Simulation summary

Calculations on Ca2Au4Al3 intermetallic in Cmce, orthorhombic with r²SCAN yield an average Bader volume per Ca atom of 13.4 Å3, an average Bader volume per Au atom of 30.2 Å3 and an average Bader volume per Al atom of 9.3 Å3.
Calculations on Zr3NbCo8 intermetallic in R3m, rhombohedral with r²SCAN yield an average Bader volume per Zr atom of 13.5 Å3, an average Bader volume per Nb atom of 15.3 Å3 and an average Bader volume per Co atom of 13.6 Å3.
Calculations on Cs3NaW2O8 in P-3m1 with r²SCAN yield an average Bader volume per Cs atom of 34.4 Å3, an average Bader volume per Na atom of 9.4 Å3, an average Bader volume per W atom of 11.6 Å3 and an average Bader volume per O atom of 19.2 Å3.
Calculations on Ba2Ag3Al in Fmmm with r²SCAN yield an average Bader volume per Ba atom of 29.7 Å3, an average Bader volume per Ag atom of 32.4 Å3 and an average Bader volume per Al atom of 25.1 Å3.
With r²SCAN, we obtain for Sr2Sn3Ge (strontium tin germanide) in Imm2, orthorhombic an average Bader volume per Sr atom of 21.8 Å3, an average Bader volume per Sn atom of 37.8 Å3 and an average Bader volume per Ge atom of 32.7 Å3.
Calculations on PrBS3 in Pna21, orthorhombic with r²SCAN yield an average Bader volume per Pr atom of 19.3 Å3, an average Bader volume per B atom of 4.1 Å3 and an average Bader volume per S atom of 26.9 Å3.
With r²SCAN, we obtain for GeSi in Pmma, orthorhombic an average Bader volume per Ge atom of 22.7 Å3 and an average Bader volume per Si atom of 20.0 Å3.
With r²SCAN+U, we obtain for Ni4CoO8 in C2/m an average Bader volume per Ni atom of 7.5 Å3, an average Bader volume per Co atom of 7.0 Å3 and an average Bader volume per O atom of 11.6 Å3.
With r²SCAN, we obtain for CaCuScS3 (calcium copper scandium sulfide) in Pnma, orthorhombic an average Bader volume per Ca atom of 13.4 Å3, an average Bader volume per Cu atom of 12.3 Å3, an average Bader volume per Sc atom of 10.1 Å3 and an average Bader volume per S atom of 26.0 Å3.
Calculations on IrAsP in P21/c with r²SCAN yield an average Bader volume per Ir atom of 17.4 Å3, an average Bader volume per As atom of 16.3 Å3 and an average Bader volume per P atom of 15.5 Å3.
Calculations on Ce2Ni5B4 (cerium nickel boride) in C2/m, monoclinic with r²SCAN yield an average Bader volume per Ce atom of 18.7 Å3, an average Bader volume per Ni atom of 12.5 Å3 and an average Bader volume per B atom of 8.5 Å3.
With r²SCAN+rVV10, we obtain for WMoTe3Se in P3m1, trigonal an average Bader volume per W atom of 16.5 Å3, an average Bader volume per Mo atom of 15.3 Å3, an average Bader volume per Te atom of 29.4 Å3 and an average Bader volume per Se atom of 26.0 Å3.
Calculations on Ba3BiSn2O9 in P-3m1 with r²SCAN yield an average Bader volume per Ba atom of 22.7 Å3, an average Bader volume per Bi atom of 13.7 Å3, an average Bader volume per Sn atom of 9.8 Å3 and an average Bader volume per O atom of 13.7 Å3.
Calculations on La2Ru3RhGe4 (lanthanum ruthenium rhodium germanide) in P-4m2, tetragonal with r²SCAN yield an average Bader volume per La atom of 21.2 Å3, an average Bader volume per Ru atom of 18.9 Å3, an average Bader volume per Rh atom of 19.2 Å3 and an average Bader volume per Ge atom of 17.4 Å3.
Calculations on Cu2Pd3O8 in C2/m with r²SCAN+U yield an average Bader volume per Cu atom of 10.1 Å3, an average Bader volume per Pd atom of 10.8 Å3 and an average Bader volume per O atom of 11.4 Å3.
With r²SCAN, we obtain for FeSi-type AuBe an average Bader volume per Au atom of 23.2 Å3 and an average Bader volume per Be atom of 2.5 Å3.
Calculations on BaSr3In intermetallic in P21/c, monoclinic with r²SCAN yield an average Bader volume per Ba atom of 40.9 Å3, an average Bader volume per Sr atom of 44.8 Å3 and an average Bader volume per In atom of 72.5 Å3.
Calculations on Ca3CuZn8 intermetallic in R3m, rhombohedral with r²SCAN yield an average Bader volume per Ca atom of 13.9 Å3, an average Bader volume per Cu atom of 19.4 Å3 and an average Bader volume per Zn atom of 19.4 Å3.
With r²SCAN, we obtain for SrIr4In2Ge4 in I-42m an average Bader volume per Sr atom of 18.1 Å3, an average Bader volume per Ir atom of 21.9 Å3, an average Bader volume per In atom of 19.3 Å3 and an average Bader volume per Ge atom of 16.8 Å3.
With r²SCAN, we obtain for YbNi4B in P6/mmm an average Bader volume per Yb atom of 14.2 Å3, an average Bader volume per Ni atom of 12.6 Å3 and an average Bader volume per B atom of 7.6 Å3.
With r²SCAN, we obtain for Fe4Al3 intermetallic in I4/mmm, tetragonal an average Bader volume per Fe atom of 15.1 Å3 and an average Bader volume per Al atom of 9.6 Å3.
Calculations on PdAg2Al6 in Immm with r²SCAN yield an average Bader volume per Pd atom of 35.0 Å3, an average Bader volume per Ag atom of 32.6 Å3 and an average Bader volume per Al atom of 10.3 Å3.
Calculations on CaMgPdAg intermetallic in F-43m, cubic with r²SCAN yield an average Bader volume per Ca atom of 12.8 Å3, an average Bader volume per Mg atom of 7.4 Å3, an average Bader volume per Pd atom of 31.2 Å3 and an average Bader volume per Ag atom of 28.9 Å3.
Calculations on Ag2Au intermetallic in I4/mmm, tetragonal with r²SCAN yield an average Bader volume per Ag atom of 16.5 Å3 and an average Bader volume per Au atom of 19.0 Å3.
With r²SCAN, we obtain for BaMnRhO6 in P312 an average Bader volume per Ba atom of 25.5 Å3, an average Bader volume per Mn atom of 6.5 Å3, an average Bader volume per Rh atom of 10.0 Å3 and an average Bader volume per O atom of 14.3 Å3.
With r²SCAN, we obtain for LaScGa intermetallic in Cmcm, orthorhombic an average Bader volume per La atom of 28.6 Å3, an average Bader volume per Sc atom of 17.5 Å3 and an average Bader volume per Ga atom of 35.5 Å3.
Calculations on Mg4AuGa intermetallic in P4/mmm, tetragonal with r²SCAN yield an average Bader volume per Mg atom of 8.1 Å3, an average Bader volume per Au atom of 50.5 Å3 and an average Bader volume per Ga atom of 49.1 Å3.
Calculations on Pd2InGa5 intermetallic in Immm, orthorhombic with r²SCAN yield an average Bader volume per Pd atom of 19.3 Å3, an average Bader volume per In atom of 20.6 Å3 and an average Bader volume per Ga atom of 16.1 Å3.
Calculations on Y4Rh2CuGa in P4/mmm with r²SCAN yield an average Bader volume per Y atom of 15.6 Å3, an average Bader volume per Rh atom of 28.9 Å3, an average Bader volume per Cu atom of 22.1 Å3 and an average Bader volume per Ga atom of 24.7 Å3.
With r²SCAN+rVV10, we obtain for KOH·4H2O in P21/c, monoclinic an average Bader volume per K atom of 19.9 Å3, an average Bader volume per O atom of 18.9 Å3 and an average Bader volume per H atom of 1.8 Å3.
Calculations on Ag5Mn2F12 (silver manganese fluoride) in C2/m, monoclinic with r²SCAN+U yield an average Bader volume per Ag atom of 18.5 Å3, an average Bader volume per Mn atom of 7.7 Å3 and an average Bader volume per F atom of 13.8 Å3.
With r²SCAN+rVV10, we obtain for CH3NH3InI3 in Pm an average Bader volume per N atom of 13.2 Å3, an average Bader volume per H atom of 5.3 Å3, an average Bader volume per In atom of 21.8 Å3, an average Bader volume per C atom of 10.3 Å3 and an average Bader volume per I atom of 49.4 Å3.